| compound | method | remark | zero-point energy change on adsorption [eV] | net Bader charge on the adsorbate [e] | work function change on adsorption (one adsorbate per 1.01 nm²) [eV] | highest harmonic wavenumber of the adsorbate [cm-1] |
|---|---|---|---|---|---|---|
| Al(CH3)2F on Al/Ru-terminated RuAl(110) | rev-vdW-DF2 | some starts fell apart, so it may be short-lived | 0.02 | 0.01 | -0.15 | 3015 |